First-principles data

HNMe2 adsorbed on GaN(0001), with three Cl for every four top Ga atoms, adsorbed as the whole molecule, 0.95 per square nanometre | RPBE-D3//r2SCAN+rVV10 (remark: not checked against measurements; the slab has an unscreened polarization field) | adsorption energy (negative if bound) -0.29 eV